[DFT-r2SCAN] monoclinic Ca2BaF6 [C2/m, No. 12]: calculated electronic band gap = 7.05 eV
[r2SCAN+rVV10] RbKPuCl6 [P-31c]: atomic volume = 34.5 Å³ per atom
[DFT-HSE06] monoclinic AgCeLiSe3 [P21/m, No. 11]: calculated electronic band gap = 0.81 eV
[DFT-r2SCAN] Na2HfS3 [C2/m]: effective electron mass at 9° to the [101] direction = 0.57 m_e, electron effective mass along the b axis = 0.71 m_e, effective electron mass at 6° to the [10−1] direction = 1.4 m_e
[DFT-r2SCAN] alpha-LiUO6As: number of electrons in occupied 6d states per U atom = 1.7, DOS-weighted average of E − E_VBM over occupied U 6d states = -3.06 eV, number of electrons in occupied 5f states per U atom = 2.6, DOS-weighted average of E − E_VBM over occupied U 5f states = -1.48 eV, number of electrons in occupied 4s states per As atom = 0.6, DOS-weighted average of E − E_VBM over occupied As 4s states = -8.02 eV
[DFT-r2SCAN] full-Heusler Fe2NbGa [Fm-3m]: heat of formation = -0.14 eV per atom
[r2SCAN+rVV10] tetragonal La2AsSe [I41/amd, No. 141]: electric field gradient Vzz at La = -5.62 ×10²¹ V/m², lanthanum electric field gradient (EFG) asymmetry parameter = 0.80, La NQCC (absolute value) = 28.0 MHz, highest-frequency La NQR line = 5.59 MHz, electric field gradient Vzz at As = -1.70 ×10²¹ V/m², arsenic electric field gradient (EFG) asymmetry parameter = 0.00
[DFT-r2SCAN] orthorhombic FeSmC2 [Amm2, No. 38]: Bader partial charge averaged over Sm sites = 1.71 e, Bader partial charge averaged over Fe sites = 0.42 e, Bader partial charge averaged over C sites = -1.07 e
[DFT-r2SCAN] Hf5Sn3Ge [P63/mcm]: number of electrons in occupied 5d states per Hf atom = 3.2, normalized first moment of the occupied Hf 5d projected density of states about EF = -2.11 eV, number of electrons in occupied 5s states per Sn atom = 1.3, normalized first moment of the occupied Sn 5s projected density of states about EF = -8.06 eV, number of electrons in occupied 5p states per Sn atom = 2.9, normalized first moment of the occupied Sn 5p projected density of states about EF = -3.01 eV
[DFT-r2SCAN] HfTi2AuN [P4/mmm]: Hf 5d projected DOS at the Fermi level (states/eV per Hf atom) = 0.42, Ti 3d projected DOS at the Fermi level (states/eV per Ti atom) = 0.81, Au 5d projected DOS at the Fermi level (states/eV per Au atom) = 0.11, N 2p projected DOS at the Fermi level (states/eV per N atom) = 0.032
[DFT-r2SCAN] tetragonal AgPd9Ni2 [P4/mmm, No. 123]: nearest-neighbour Ni–Pd distance = 2.68 angstrom, distance between nearest palladium atoms = 2.70 angstrom, nearest-neighbour Pd–Ag distance = 2.75 angstrom
[r2SCAN+rVV10] BaSrPtGe [R3m]: Sr NQCC (absolute value) = 7.20 MHz, highest-frequency Sr NQR line = 1.20 MHz